Calculated properties

compound, theory, remark, breaking Nb-Cl bond distance at the TS [Å], "ν_imag of the transition state (magnitude, slab frozen) [cm-1]", net adsorbate charge at the transition state from Bader analysis [e], zero-point energy contribution to the forward activation barrier [eV]
the reaction NbCl5* → NbCl4* + Cl* on Si-terminated NbSi2(10-12), rev-vdW-DF2, the surface itself rearranges; it probably has a faster way to split, 3.46, 16, -1.45, -0.02